Task: estimate the BEEF-vdW result for tetragonal MgAl<sub>2</sub>Se<sub>4</sub> (magnesium aluminum selenide) [#111] (P222 ordering).
Answer: relative energy vs. P-42m ordering -0.001 meV atom⁻¹